Relaxed structures from a DFT study of these cases:
- bis(ethylcyclopentadienyl)ruthenium adsorbed on a full inhibitor layer of aniline (bound by aniline → C6H6N* + ½ H2; 3.9 per nm²) on bare Cu(100)
- the reaction Ru(EtCp)2 → C14H17Ru* + H* (by C-H scission; Ru(EtCp)2 = bis(ethylcyclopentadienyl)ruthenium) at a full inhibitor layer of aniline (bound by aniline → C6H6N* + ½ H2; 3.9 per nm²) on bare Cu(100)
- the reaction [C6H6N]* + Ru(EtCp)2 → EtCp* + [C6H6N]Ru(EtCp) (Ru(EtCp)2 = bis(ethylcyclopentadienyl)ruthenium) at a full inhibitor layer of aniline (bound by aniline → C6H6N* + ½ H2; 3.9 per nm²) on bare Cu(100)
- bis(ethylcyclopentadienyl)ruthenium adsorbed on a full inhibitor layer of aniline (bound by aniline → C6H6N* + ½ H2; 3.9 per nm²), less one molecule per cell, on bare Cu(100)
- the reaction Ru(EtCp)2 → C14H17Ru* + H* (by C-H scission; Ru(EtCp)2 = bis(ethylcyclopentadienyl)ruthenium) at a full inhibitor layer of aniline (bound by aniline → C6H6N* + ½ H2; 3.9 per nm²), less one molecule per cell, on bare Cu(100)

They can include metastable forms and reference structures, such as a clean host or a free molecule. Learned potentials proposed many of the starting structures, and made any amorphous part.

A slab (C38Cu64H42N4Ru), relaxed in r2SCAN+rVV10 with the first 32 atoms held:
149
Lattice="10.07 0 0 0 10.07 0 0 0 30" pbc="T T F"
Cu 1.259 1.259 6
Cu 3.776 1.259 6
Cu 6.294 1.259 6
Cu 8.811 1.259 6
Cu 1.259 3.776 6
Cu 3.776 3.776 6
Cu 6.294 3.776 6
Cu 8.811 3.776 6
Cu 1.259 6.294 6
Cu 3.776 6.294 6
Cu 6.294 6.294 6
Cu 8.811 6.294 6
Cu 1.259 8.811 6
Cu 3.776 8.811 6
Cu 6.294 8.811 6
Cu 8.811 8.811 6
Cu 0 0 7.78
Cu 2.518 0 7.78
Cu 5.035 0 7.78
Cu 7.552 0 7.78
Cu 0 2.518 7.78
Cu 2.518 2.518 7.78
Cu 5.035 2.518 7.78
Cu 7.552 2.518 7.78
Cu 0 5.035 7.78
Cu 2.518 5.035 7.78
Cu 5.035 5.035 7.78
Cu 7.552 5.035 7.78
Cu 0 7.552 7.78
Cu 2.518 7.552 7.78
Cu 5.035 7.552 7.78
Cu 7.552 7.552 7.78
Cu 1.252 1.237 9.518
Cu 8.791 1.237 9.544
Cu 1.266 3.796 9.532
Cu 3.822 1.284 9.561
Cu 6.301 1.273 9.613
Cu 3.766 3.798 9.59
Cu 6.26 3.77 9.553
Cu 8.825 3.793 9.551
Cu 1.266 6.311 9.604
Cu 3.76 6.268 9.62
Cu 6.242 6.317 9.613
Cu 8.838 6.298 9.57
Cu 1.261 8.764 9.595
Cu 3.797 8.798 9.558
Cu 6.314 8.806 9.645
Cu 8.8 8.809 9.567
Cu 2.518 0.028 11.239
Cu 0.007 2.49 11.217
Cu 2.49 2.452 11.22
Cu 7.548 5.013 11.225
Cu 0.028 0.032 11.266
Cu 5.038 0.047 11.293
Cu 7.599 2.551 11.269
Cu 7.559 0.065 11.432
Cu 2.448 4.961 11.381
Cu 5.052 5.031 11.399
Cu 10.02 4.951 11.393
Cu 7.536 7.494 11.361
Cu 0.031 7.583 11.385
Cu 2.532 7.618 11.404
Cu 5.069 2.511 11.47
Cu 5.06 7.613 11.478
N 1.189 5.209 12.937
N 8.897 7.493 12.919
N 4.723 3.843 12.964
N 3.731 7.369 12.971
H 1.243 6.205 13.144
H 9.818 9.987 13.143
H 3.731 3.73 13.168
H 3.807 6.38 13.205
H 0.964 2.547 13.334
H 7.337 4.31 13.32
H 3.297 10.017 13.265
H 8.727 6.612 13.399
C 8.739 9.873 13.362
C 8.266 8.545 13.557
H 8.476 1.89 13.853
C 8.066 0.891 13.963
C 5.4 3.931 14.186
C 1.068 4.539 14.16
C 3.632 8.083 14.17
C 3.387 9.462 14.204
C 0.945 3.145 14.25
C 6.775 4.195 14.253
C 7.144 8.356 14.385
H 6.774 7.346 14.541
C 6.955 0.675 14.756
C 6.532 9.432 14.993
H 6.445 1.511 15.22
H 1.136 6.357 15.318
C 3.294 0.08 15.405
H 3.128 1.15 15.39
H 3.636 3.574 15.374
C 4.707 3.764 15.398
C 1.05 5.275 15.359
H 3.98 6.351 15.406
C 3.778 7.419 15.401
H 0.684 1.439 15.52
C 0.798 2.518 15.481
C 7.435 4.279 15.469
H 8.502 4.478 15.489
H 5.701 9.251 15.658
H 9.474 8.492 15.89
C 5.372 3.846 16.614
C 0.922 4.644 16.586
C 3.675 8.107 16.6
C 3.434 9.48 16.617
C 0.794 3.258 16.66
C 6.739 4.104 16.663
H 7.394 7.044 16.85
C 9.397 8.057 16.875
H 8.462 1.64 17.244
C 8.297 7.3 17.383
H 4.811 3.704 17.532
H 0.898 5.249 17.486
H 3.791 7.56 17.531
H 6.116 0.358 17.589
H 0.679 2.763 17.616
H 7.259 4.162 17.61
H 3.364 10.02 17.555
H 1.251 8.668 17.82
C 0.309 8.152 17.907
C 8.14 1.139 18.145
C 6.9 0.459 18.326
Ru 8.537 9.107 18.579
C 8.606 6.932 18.728
C 9.895 7.461 19.065
C 8.872 1.038 19.369
H 7.98 6.342 19.382
H 5.181 8.721 19.454
H 9.851 1.45 19.562
C 6.852 9.998 19.654
H 2.355 8.394 19.915
C 8.08 0.294 20.299
H 1.082 6.279 20.3
C 0.561 7.244 20.35
C 5.679 9.284 20.25
H 4.951 10.03 20.595
C 1.57 8.341 20.673
H 1.076 9.314 20.709
H 6.765 7.615 21.093
H 9.905 7.154 21.162
H 8.36 0.053 21.313
C 6.027 8.355 21.405
H 2.053 8.158 21.634
H 5.139 7.83 21.762
H 6.444 8.909 22.248

A slab (C38Cu64H42N4Ru), relaxed in r2SCAN+rVV10 with the first 32 atoms held:
149
Lattice="10.07 0 0 0 10.07 0 0 0 30" pbc="T T F"
Cu 1.259 1.259 6
Cu 3.776 1.259 6
Cu 6.294 1.259 6
Cu 8.811 1.259 6
Cu 1.259 3.776 6
Cu 3.776 3.776 6
Cu 6.294 3.776 6
Cu 8.811 3.776 6
Cu 1.259 6.294 6
Cu 3.776 6.294 6
Cu 6.294 6.294 6
Cu 8.811 6.294 6
Cu 1.259 8.811 6
Cu 3.776 8.811 6
Cu 6.294 8.811 6
Cu 8.811 8.811 6
Cu 0 0 7.78
Cu 2.518 0 7.78
Cu 5.035 0 7.78
Cu 7.552 0 7.78
Cu 0 2.518 7.78
Cu 2.518 2.518 7.78
Cu 5.035 2.518 7.78
Cu 7.552 2.518 7.78
Cu 0 5.035 7.78
Cu 2.518 5.035 7.78
Cu 5.035 5.035 7.78
Cu 7.552 5.035 7.78
Cu 0 7.552 7.78
Cu 2.518 7.552 7.78
Cu 5.035 7.552 7.78
Cu 7.552 7.552 7.78
Cu 1.252 1.238 9.519
Cu 8.791 1.238 9.544
Cu 1.266 3.796 9.532
Cu 3.821 1.284 9.562
Cu 6.3 1.273 9.613
Cu 3.766 3.797 9.59
Cu 6.26 3.771 9.553
Cu 8.825 3.794 9.552
Cu 1.266 6.312 9.604
Cu 3.76 6.269 9.619
Cu 6.242 6.315 9.613
Cu 8.838 6.297 9.57
Cu 1.261 8.766 9.596
Cu 3.796 8.799 9.558
Cu 6.314 8.805 9.643
Cu 8.8 8.81 9.567
Cu 2.516 0.031 11.24
Cu 0.007 2.491 11.218
Cu 2.489 2.455 11.221
Cu 7.548 5.013 11.227
Cu 0.026 0.033 11.27
Cu 5.041 0.046 11.292
Cu 7.598 2.55 11.269
Cu 7.56 0.064 11.429
Cu 2.45 4.963 11.381
Cu 5.051 5.031 11.399
Cu 10.022 4.952 11.394
Cu 7.534 7.494 11.359
Cu 0.029 7.585 11.385
Cu 2.532 7.62 11.402
Cu 5.07 2.51 11.472
Cu 5.06 7.61 11.474
N 1.192 5.221 12.936
N 8.89 7.497 12.917
N 4.729 3.843 12.967
N 3.733 7.381 12.972
H 1.242 6.219 13.133
H 9.833 9.983 13.143
H 3.738 3.732 13.175
H 3.803 6.395 13.217
H 3.339 10.039 13.227
H 7.349 4.293 13.306
H 0.991 2.562 13.362
H 8.717 6.618 13.399
C 8.753 9.879 13.363
C 8.269 8.554 13.556
H 8.512 1.896 13.861
C 8.094 0.901 13.971
C 5.41 3.95 14.186
C 6.787 4.205 14.243
C 1.073 4.564 14.166
C 3.636 8.112 14.16
C 3.41 9.495 14.175
C 0.963 3.17 14.271
C 7.147 8.374 14.386
H 6.767 7.367 14.539
C 6.982 0.693 14.766
C 6.545 9.454 14.998
H 6.483 1.533 15.235
H 3.166 1.203 15.332
H 1.117 6.396 15.303
C 3.316 0.131 15.364
H 3.649 3.627 15.387
C 4.721 3.812 15.403
C 1.044 5.314 15.356
H 3.95 6.393 15.424
C 3.763 7.463 15.402
C 0.817 2.556 15.509
C 7.452 4.313 15.455
H 8.52 4.505 15.466
H 0.713 1.477 15.56
H 5.714 9.278 15.663
H 9.465 8.612 15.897
C 5.39 3.916 16.615
C 0.918 4.695 16.59
C 3.657 8.169 16.591
C 3.435 9.546 16.587
C 0.802 3.31 16.679
C 6.758 4.17 16.654
H 7.415 7.118 16.854
C 9.403 8.163 16.877
H 8.455 1.712 17.275
C 8.318 7.38 17.383
H 3.366 0.03 17.517
H 4.832 3.797 17.538
H 0.886 5.311 17.483
H 3.756 7.634 17.53
H 6.114 0.403 17.577
H 0.689 2.824 17.641
H 7.282 4.246 17.599
H 1.245 8.811 17.826
C 0.317 8.27 17.909
C 8.122 1.205 18.169
C 6.884 0.51 18.327
Ru 8.532 9.18 18.588
C 8.638 7.009 18.727
C 9.919 7.56 19.064
C 8.839 1.098 19.403
H 8.022 6.408 19.381
H 5.154 8.76 19.414
H 9.816 1.51 19.61
C 6.824 10.034 19.651
H 2.338 8.574 19.926
C 5.648 9.305 20.225
C 8.041 0.334 20.315
H 1.15 6.399 20.271
C 0.595 7.344 20.344
H 4.919 10.045 20.582
C 1.566 8.467 20.691
H 1.035 9.419 20.764
H 6.734 7.623 21.038
H 9.943 7.209 21.155
H 8.315 0.073 21.327
C 5.989 8.352 21.362
H 2.067 8.273 21.64
H 5.101 7.816 21.7
H 6.398 8.888 22.221

A slab (C38Cu64H42N4Ru), relaxed in r2SCAN+rVV10 with the first 32 atoms held:
149
Lattice="10.07 0 0 0 10.07 0 0 0 30" pbc="T T F"
Cu 1.259 1.259 6
Cu 3.776 1.259 6
Cu 6.294 1.259 6
Cu 8.811 1.259 6
Cu 1.259 3.776 6
Cu 3.776 3.776 6
Cu 6.294 3.776 6
Cu 8.811 3.776 6
Cu 1.259 6.294 6
Cu 3.776 6.294 6
Cu 6.294 6.294 6
Cu 8.811 6.294 6
Cu 1.259 8.811 6
Cu 3.776 8.811 6
Cu 6.294 8.811 6
Cu 8.811 8.811 6
Cu 0 0 7.78
Cu 2.518 0 7.78
Cu 5.035 0 7.78
Cu 7.552 0 7.78
Cu 0 2.518 7.78
Cu 2.518 2.518 7.78
Cu 5.035 2.518 7.78
Cu 7.552 2.518 7.78
Cu 0 5.035 7.78
Cu 2.518 5.035 7.78
Cu 5.035 5.035 7.78
Cu 7.552 5.035 7.78
Cu 0 7.552 7.78
Cu 2.518 7.552 7.78
Cu 5.035 7.552 7.78
Cu 7.552 7.552 7.78
Cu 1.24 1.28 9.527
Cu 3.804 1.283 9.518
Cu 6.283 3.751 9.548
Cu 3.778 8.794 9.534
Cu 6.31 1.261 9.588
Cu 8.816 1.259 9.562
Cu 1.261 3.759 9.59
Cu 3.761 3.8 9.593
Cu 8.875 3.762 9.581
Cu 1.253 6.319 9.597
Cu 3.763 6.27 9.602
Cu 6.253 6.297 9.574
Cu 8.846 6.293 9.566
Cu 1.257 8.794 9.613
Cu 6.277 8.797 9.602
Cu 8.784 8.835 9.553
Cu 7.572 4.998 11.208
Cu 2.507 0.041 11.279
Cu 4.986 0.039 11.303
Cu 0.034 0.078 11.269
Cu 2.536 2.453 11.286
Cu 7.626 2.526 11.271
Cu 7.5 7.475 11.32
Cu 7.46 0.013 11.366
Cu 5.126 2.472 11.446
Cu 10.021 4.947 11.404
Cu 2.463 4.963 11.365
Cu 5.096 5 11.371
Cu 5.08 7.608 11.402
Cu 2.553 7.665 11.391
Cu 9.999 7.741 11.394
Cu 0.068 2.446 11.575
H 3.69 1.166 11.917
H 1.134 6.634 12.665
N 1.222 5.618 12.788
H 8.591 0.104 12.888
N 4.873 3.816 12.94
H 3.877 6.211 12.936
N 3.843 7.228 12.863
N 8.703 7.492 12.894
H 3.896 3.644 13.159
H 8.833 6.568 13.297
H 7.331 4.77 13.39
C 9.961 2.133 13.561
C 7.863 9.682 13.565
H 8.907 1.919 13.731
H 3.328 9.738 13.671
C 8.036 8.306 13.806
H 0.844 0.203 13.944
H 0.027 3.172 13.875
H 2.201 3.532 14.046
C 5.585 3.767 14.143
H 7.002 1.471 14.237
C 1.235 5.424 14.173
C 3.804 7.705 14.179
C 6.863 4.319 14.27
C 7.114 0.41 14.435
C 0.763 1.191 14.415
H 1.793 1.564 14.443
C 3.488 9.031 14.482
H 0.326 7.318 14.641
C 1.789 4.272 14.723
H 4.3 5.781 15.005
C 0.704 6.387 15.045
C 7.483 7.781 14.982
H 4.045 2.697 15.194
H 7.606 6.729 15.201
C 4.03 6.806 15.231
C 5.007 3.189 15.285
C 7.508 4.35 15.496
H 8.501 4.784 15.565
C 6.551 9.931 15.57
C 0.203 0.951 15.812
C 3.349 9.427 15.802
C 6.775 8.586 15.853
H 3.062 0.376 16.038
C 1.771 4.053 16.086
H 0.668 8.872 16.144
H 5.979 0.482 16.247
H 9.311 2.879 16.348
C 0.674 6.158 16.41
H 2.157 3.122 16.477
C 5.637 3.257 16.517
C 3.874 7.204 16.545
C 0.13 9.751 16.462
C 9.454 1.838 16.57
C 6.887 3.854 16.637
H 6.371 8.153 16.759
C 3.52 8.515 16.837
C 1.197 4.985 16.943
H 0.235 6.904 17.062
H 4.02 6.481 17.34
H 5.151 2.831 17.389
C 9.271 9.828 17.542
C 8.8 1.104 17.607
H 7.387 3.906 17.596
H 3.357 8.825 17.857
H 1.157 4.802 18.009
Ru 0.82 1.083 18.061
H 8.962 9.013 18.178
H 8.073 1.494 18.304
H 3.794 0.774 18.431
H 2.828 3.277 18.383
H 1.169 7.864 18.79
C 2.891 1.11 18.919
C 2.377 2.437 18.887
C 2.05 0.31 19.75
C 1.198 2.474 19.686
H 3.281 8.647 19.847
H 0.579 3.338 19.877
C 1.24 7.963 19.873
C 0.99 1.159 20.206
H 0.263 8.274 20.247
C 2.314 8.983 20.23
H 1.472 6.985 20.3
H 0.187 0.86 20.864
H 2.428 9.024 21.32

A slab (C24Cu64H24N4), relaxed in r2SCAN+rVV10 with the first 32 atoms held:
116
Lattice="10.07 0 0 0 10.07 0 0 0 25" pbc="T T F"
Cu 1.259 1.259 6
Cu 3.776 1.259 6
Cu 6.294 1.259 6
Cu 8.811 1.259 6
Cu 1.259 3.776 6
Cu 3.776 3.776 6
Cu 6.294 3.776 6
Cu 8.811 3.776 6
Cu 1.259 6.294 6
Cu 3.776 6.294 6
Cu 6.294 6.294 6
Cu 8.811 6.294 6
Cu 1.259 8.811 6
Cu 3.776 8.811 6
Cu 6.294 8.811 6
Cu 8.811 8.811 6
Cu 0 0 7.78
Cu 2.518 0 7.78
Cu 5.035 0 7.78
Cu 7.552 0 7.78
Cu 0 2.518 7.78
Cu 2.518 2.518 7.78
Cu 5.035 2.518 7.78
Cu 7.552 2.518 7.78
Cu 0 5.035 7.78
Cu 2.518 5.035 7.78
Cu 5.035 5.035 7.78
Cu 7.552 5.035 7.78
Cu 0 7.552 7.78
Cu 2.518 7.552 7.78
Cu 5.035 7.552 7.78
Cu 7.552 7.552 7.78
Cu 1.277 1.239 9.539
Cu 8.811 1.244 9.55
Cu 6.274 3.783 9.548
Cu 6.256 6.324 9.542
Cu 3.821 1.251 9.637
Cu 6.278 1.282 9.627
Cu 1.278 3.758 9.563
Cu 3.769 3.773 9.604
Cu 8.854 3.795 9.55
Cu 1.246 6.279 9.57
Cu 3.775 6.282 9.583
Cu 8.806 6.307 9.572
Cu 1.25 8.779 9.56
Cu 3.82 8.8 9.582
Cu 6.287 8.846 9.581
Cu 8.762 8.819 9.588
Cu 7.577 5.039 11.225
Cu 0.07 0.001 11.289
Cu 2.477 2.401 11.298
Cu 10.053 2.458 11.277
Cu 7.612 2.592 11.255
Cu 2.505 5.045 11.35
Cu 5.094 5.152 11.32
Cu 2.551 7.543 11.265
Cu 7.383 7.508 11.317
Cu 9.996 7.537 11.308
Cu 2.521 9.988 11.34
Cu 5.041 0.008 11.402
Cu 7.61 0.114 11.383
Cu 10.048 4.981 11.389
Cu 5.108 2.592 11.49
N 4.801 3.997 12.914
N 1.324 4.919 12.923
H 3.792 4.116 12.977
Cu 1.198 8.588 13.02
H 2.815 2.64 13.167
N 9.453 7.741 13.339
H 1.264 5.792 13.444
C 8.222 8.317 13.412
C 8.108 9.746 13.44
C 6.848 0.289 13.533
C 7.013 7.552 13.472
C 5.767 8.188 13.53
C 5.655 9.587 13.513
H 9.005 0.253 13.649
H 9.388 6.75 13.563
H 4.886 7.559 13.605
H 6.788 1.352 13.741
C 1.863 2.654 13.716
H 7.069 6.486 13.671
H 4.713 0.003 13.76
C 1.09 3.824 13.777
H 7.297 3.698 13.959
C 5.279 4.435 14.161
H 3.393 8.572 14.211
N 2.434 8.322 14.398
H 2.251 0.693 14.492
C 1.613 1.566 14.551
C 6.594 4.229 14.599
C 0.055 3.851 14.724
H 3.38 5.313 14.673
H 9.513 4.745 14.789
C 4.397 5.132 15.009
C 0.578 1.609 15.468
C 9.875 2.767 15.551
H 0.171 7.679 15.643
C 6.994 4.722 15.839
C 2.204 8.377 15.753
H 0.399 0.769 16.129
H 8.009 4.569 16.178
C 4.805 5.61 16.242
H 4.174 9.108 16.245
H 9.069 2.816 16.274
C 0.964 7.998 16.308
C 3.209 8.81 16.646
C 6.115 5.412 16.664
H 4.099 6.148 16.863
H 6.447 5.783 17.626
C 0.753 8.045 17.676
C 2.985 8.852 18.012
H 9.859 7.745 18.072
C 1.756 8.471 18.544
H 3.778 9.192 18.669
H 1.582 8.51 19.612

A slab (C25Cu64H27N3), relaxed in r2SCAN+rVV10 with the first 32 atoms held:
119
Lattice="10.07 0 0 0 10.07 0 0 0 30" pbc="T T F"
Cu 1.259 1.259 6
Cu 3.776 1.259 6
Cu 6.294 1.259 6
Cu 8.811 1.259 6
Cu 1.259 3.776 6
Cu 3.776 3.776 6
Cu 6.294 3.776 6
Cu 8.811 3.776 6
Cu 1.259 6.294 6
Cu 3.776 6.294 6
Cu 6.294 6.294 6
Cu 8.811 6.294 6
Cu 1.259 8.811 6
Cu 3.776 8.811 6
Cu 6.294 8.811 6
Cu 8.811 8.811 6
Cu 0 0 7.78
Cu 2.518 0 7.78
Cu 5.035 0 7.78
Cu 7.552 0 7.78
Cu 0 2.518 7.78
Cu 2.518 2.518 7.78
Cu 5.035 2.518 7.78
Cu 7.552 2.518 7.78
Cu 0 5.035 7.78
Cu 2.518 5.035 7.78
Cu 5.035 5.035 7.78
Cu 7.552 5.035 7.78
Cu 0 7.552 7.78
Cu 2.518 7.552 7.78
Cu 5.035 7.552 7.78
Cu 7.552 7.552 7.78
Cu 1.265 1.227 9.524
Cu 8.798 1.247 9.549
Cu 1.257 3.796 9.537
Cu 3.812 1.251 9.568
Cu 6.308 1.283 9.599
Cu 3.766 3.789 9.58
Cu 6.266 3.784 9.56
Cu 8.827 3.811 9.559
Cu 1.261 6.304 9.608
Cu 3.761 6.263 9.614
Cu 6.228 6.311 9.599
Cu 8.83 6.32 9.598
Cu 1.268 8.767 9.587
Cu 3.8 8.777 9.561
Cu 6.306 8.816 9.59
Cu 8.799 8.819 9.59
Cu 5.085 0.02 11.24
Cu 2.487 2.442 11.206
Cu 10.065 2.504 11.217
Cu 7.549 5.063 11.241
Cu 0.054 0.045 11.275
Cu 7.592 2.569 11.26
Cu 7.466 7.545 11.307
Cu 2.532 10.06 11.309
Cu 7.579 0.045 11.427
Cu 5.046 2.502 11.439
Cu 2.462 4.953 11.382
Cu 5.041 5.039 11.389
Cu 10.015 5.004 11.427
Cu 2.593 7.52 11.374
Cu 10.027 7.58 11.394
H 4.417 7.562 12.578
N 4.704 3.839 12.935
N 1.223 5.063 12.975
H 3.728 0.02 13.135
H 3.708 3.745 13.131
H 0.962 2.366 13.154
Cu 1.363 8.77 13.151
H 9.47 0.434 13.302
H 1.417 6.016 13.274
C 3.667 7.833 13.324
H 7.257 4.505 13.38
N 9.738 7.877 13.407
C 8.535 9.976 13.505
C 3.269 9.212 13.601
C 8.592 8.575 13.73
H 7.45 1.737 13.831
H 9.701 6.939 13.794
C 7.417 0.654 13.904
C 0.886 2.901 14.107
C 1.039 4.295 14.128
C 5.38 3.791 14.16
C 6.727 4.157 14.271
C 7.461 7.955 14.294
C 6.331 0.025 14.504
H 7.476 6.885 14.477
C 3.426 7.089 14.502
H 3.662 6.04 14.627
C 6.373 8.717 14.705
H 5.491 0.612 14.851
C 2.752 9.229 14.932
H 0.52 1.109 15.211
H 5.543 8.222 15.193
C 0.664 2.182 15.272
H 3.666 3.091 15.264
C 4.715 3.371 15.325
C 0.977 4.923 15.385
H 1.087 6 15.428
H 2.455 0.048 15.469
C 7.394 4.082 15.484
H 8.441 4.357 15.533
C 2.885 7.936 15.488
C 0.623 2.817 16.509
C 5.384 3.307 16.539
C 6.729 3.654 16.629
C 0.789 4.197 16.551
H 3.338 5.556 16.932
C 2.556 7.586 16.907
H 1.503 7.285 16.998
H 0.452 2.249 17.415
H 4.846 2.98 17.422
H 4.502 6.779 17.425
H 0.757 4.723 17.5
C 3.45 6.491 17.481
H 2.645 8.495 17.511
H 7.252 3.597 17.576
H 3.205 6.296 18.527

A molecule (C13H15NRu), relaxed in r2SCAN+rVV10:
30
C13H15NRu
N -0.436 1.963 -0.527
C 0.65 1.638 -1.297
C 1.884 2.337 -1.389
C 2.945 1.767 -2.047
C 2.857 0.478 -2.611
C 1.671 -0.216 -2.547
C 0.55 0.35 -1.914
H -0.382 2.867 -0.07
H 1.972 3.314 -0.927
H 3.879 2.312 -2.118
H 3.717 0.049 -3.109
H 1.579 -1.19 -3.014
H -0.447 -0.058 -2.089
Ru -0.085 0.162 0.276
C -0.796 -0.105 2.27
C -1.096 -1.279 1.49
C -2.455 -1.834 1.207
C -3.54 -0.776 1.043
C 0.14 -1.86 1.064
C 1.198 -1.014 1.491
C 0.622 0.075 2.247
H -1.513 0.532 2.762
H -2.394 -2.451 0.306
H -2.726 -2.514 2.025
H -3.677 -0.201 1.961
H -4.496 -1.239 0.797
H -3.279 -0.076 0.248
H 0.235 -2.746 0.455
H 2.249 -1.154 1.287
H 1.173 0.869 2.73

A slab (C32Cu64H36N3Ru), relaxed in r2SCAN+rVV10 with the first 32 atoms held:
136
Lattice="10.07 0 0 0 10.07 0 0 0 30" pbc="T T F"
Cu 1.259 1.259 6
Cu 3.776 1.259 6
Cu 6.294 1.259 6
Cu 8.811 1.259 6
Cu 1.259 3.776 6
Cu 3.776 3.776 6
Cu 6.294 3.776 6
Cu 8.811 3.776 6
Cu 1.259 6.294 6
Cu 3.776 6.294 6
Cu 6.294 6.294 6
Cu 8.811 6.294 6
Cu 1.259 8.811 6
Cu 3.776 8.811 6
Cu 6.294 8.811 6
Cu 8.811 8.811 6
Cu 0 0 7.78
Cu 2.518 0 7.78
Cu 5.035 0 7.78
Cu 7.552 0 7.78
Cu 0 2.518 7.78
Cu 2.518 2.518 7.78
Cu 5.035 2.518 7.78
Cu 7.552 2.518 7.78
Cu 0 5.035 7.78
Cu 2.518 5.035 7.78
Cu 5.035 5.035 7.78
Cu 7.552 5.035 7.78
Cu 0 7.552 7.78
Cu 2.518 7.552 7.78
Cu 5.035 7.552 7.78
Cu 7.552 7.552 7.78
Cu 8.79 1.221 9.52
Cu 1.286 1.256 9.522
Cu 6.254 3.77 9.542
Cu 8.857 3.81 9.529
Cu 6.249 1.249 9.605
Cu 3.808 1.285 9.621
Cu 1.293 3.798 9.569
Cu 3.759 3.791 9.626
Cu 1.241 6.302 9.599
Cu 3.784 6.272 9.625
Cu 6.265 6.293 9.588
Cu 8.855 6.3 9.59
Cu 1.224 8.775 9.577
Cu 3.809 8.818 9.578
Cu 6.289 8.82 9.605
Cu 8.79 8.796 9.572
Cu 0.018 0.03 11.245
Cu 7.596 2.531 11.174
Cu 10.04 2.466 11.178
Cu 7.582 4.994 11.209
Cu 2.511 2.465 11.326
Cu 7.524 7.491 11.294
Cu 2.521 7.603 11.281
Cu 2.485 10.053 11.275
Cu 4.967 0.022 11.442
Cu 7.563 0.059 11.361
Cu 0.004 4.945 11.424
Cu 5.057 5.035 11.428
Cu 2.518 5.104 11.414
Cu 5.016 7.549 11.428
Cu 5.083 2.528 11.474
Cu 10.057 7.621 11.475
H 1.007 2.456 12.91
N 5.075 3.776 13.038
N 1.217 5.137 12.997
H 7.688 3.033 13.087
N 8.86 7.394 13.098
H 8.714 6.409 13.327
C 7.719 8.109 13.338
H 4.144 3.858 13.442
H 1.192 6.074 13.393
C 7.765 9.544 13.403
C 6.434 7.481 13.508
C 6.573 0.211 13.558
C 5.31 9.65 13.62
H 8.726 10.006 13.619
H 6.41 6.411 13.674
C 5.263 8.236 13.666
H 6.628 1.274 13.758
C 1.578 2.848 13.763
H 4.439 0.165 13.901
C 7.356 3.624 13.946
H 4.337 7.74 13.941
C 6.013 4.018 14.048
C 1.634 4.239 13.972
H 0.814 8.662 14.283
H 1.983 0.882 14.473
C 2.08 1.941 14.685
H 9.308 3.561 14.82
C 8.285 3.9 14.942
C 2.157 4.67 15.205
C 5.654 4.713 15.218
H 4.637 5.07 15.313
C 1.025 8.336 15.292
H 2.194 5.734 15.418
H 8.552 1.131 15.73
H 9.459 6.853 15.681
H 2.874 9.477 15.85
C 2.645 2.388 15.873
C 0.269 7.373 16.032
H 7.056 8.783 15.969
C 2.643 3.757 16.132
C 7.899 4.565 16.098
C 2.11 8.763 16.118
C 6.572 4.969 16.223
H 3.024 1.686 16.605
H 5.704 0.693 16.69
C 8.842 0.782 16.71
H 8.616 4.748 16.888
C 6.984 9.042 17.029
H 4.826 9.252 16.974
H 3.054 4.128 17.066
H 6.247 5.502 17.111
Ru 0.206 9.25 17.104
H 0.498 2.11 17.216
C 0.884 7.195 17.315
C 5.699 9.837 17.27
C 2.027 8.06 17.359
C 8.2 9.803 17.445
C 9.904 1.31 17.503
H 6.948 8.096 17.577
H 0.751 5.216 18.069
H 2.707 8.17 18.19
H 5.593 0.033 18.325
C 0.448 6.228 18.372
H 9.425 6.219 18.408
C 9.93 0.592 18.736
C 8.877 9.697 18.703
H 8.624 8.999 19.488
H 0.546 0.759 19.554
H 2.096 6.444 19.771
C 1.007 6.532 19.755
H 0.751 7.548 20.06
H 0.609 5.838 20.497
